Calculated properties

r2SCAN meta-GGA gives Rh4Ga3Sn [I4/mmm] an electric field gradient (EFG) Vzz at rhodium nuclei of 2.38 ×10²¹ V/m², an EFG asymmetry (Rh) of 0.29, an electric field gradient (EFG) Vzz at tin nuclei of -9.00 ×10²¹ V/m² and an EFG asymmetry (Sn) of 0.00.
r2SCAN meta-GGA predicts that ZrRh2Cu [P4/mmm] has an electric field gradient (EFG) Vzz at zirconium nuclei of -0.62 ×10²¹ V/m², an EFG asymmetry (Zr) of 0.00, an absolute value of eQV_zz/h at the zirconium nucleus of 2.65 MHz, a highest nuclear quadrupole resonance frequency of zirconium of 0.795 MHz, an electric field gradient (EFG) Vzz at rhodium nuclei of -7.94 ×10²¹ V/m² and an EFG asymmetry (Rh) of 0.02.
r2SCAN meta-GGA gives LaYRu4 [R3m] an electric field gradient (EFG) Vzz at lanthanum nuclei of -0.41 ×10²¹ V/m², an EFG asymmetry (La) of 0.00, an absolute value of eQV_zz/h at the lanthanum nucleus of 2.07 MHz, a highest nuclear quadrupole resonance frequency of lanthanum of 0.443 MHz, an electric field gradient (EFG) Vzz at yttrium nuclei of 0.22 ×10²¹ V/m² and an EFG asymmetry (Y) of 0.00.
r2SCAN meta-GGA gives Mn2Rh3Ga [Cmmm] an electric field gradient (EFG) Vzz at gallium nuclei of -0.69 ×10²¹ V/m², an EFG asymmetry (Ga) of 0.33, an absolute value of eQV_zz/h at the gallium nucleus of 2.84 MHz and a highest nuclear quadrupole resonance frequency of gallium of 1.45 MHz.
r²SCAN+rVV10 gives Sr6As3F [Cmc21] an electric field gradient (EFG) Vzz at fluorine nuclei of -0.39 ×10²¹ V/m² and an EFG asymmetry (F) of 0.34.
r2SCAN meta-GGA gives YAgGa6 [P4/mmm] an electric field gradient (EFG) Vzz at yttrium nuclei of -0.61 ×10²¹ V/m², an EFG asymmetry (Y) of 0.00, an electric field gradient (EFG) Vzz at silver nuclei of 3.48 ×10²¹ V/m² and an EFG asymmetry (Ag) of 0.00.
r2SCAN meta-GGA predicts that TaRh2Zn [I4/mmm] has an electric field gradient (EFG) Vzz at zinc nuclei of -0.58 ×10²¹ V/m², an EFG asymmetry (Zn) of 0.00, an absolute value of eQV_zz/h at the zinc nucleus of 1.72 MHz and a highest nuclear quadrupole resonance frequency of zinc of 0.515 MHz.
r2SCAN meta-GGA gives Cs2Sn(IO3)6 [R-3] an electric field gradient (EFG) Vzz at iodine nuclei of -56.5 ×10²¹ V/m², an EFG asymmetry (I) of 0.40, an absolute value of eQV_zz/h at the iodine nucleus of 940 MHz and a highest nuclear quadrupole resonance frequency of iodine of 274 MHz.